DFT results

[r2SCAN on HSE06 geometries] ZnO, Os_Zn, charge +3, spin 1/2, about Cs symmetry, nucleus: Zn with 3 O at 1.89 to 1.97 Å, 3.11 Å from the atom with the most spin: eQV_zz/h (⁶⁷Zn) = 51.9 MHz, local spin population from Voronoi analysis = 0.011 electrons